Computed values

At the r²SCAN+rVV10 with HSE06 band edges level, the R-3m KDyS2(10-14)/Pnma Sb2Se3(101) heterojunction (remark: 4f levels left out) shows a ΔE_v (KDyS2 relative to Sb2Se3) of -0.0320 eV and a ΔE_c (KDyS2 relative to Sb2Se3) of 1.79 eV.
According to r²SCAN+rVV10, I4/mmm Gd2BiO2(001) grown on F-43m CdSe(100) (remark: this method failed a lab check: work of separation) has a separation work of 2.09 J m⁻².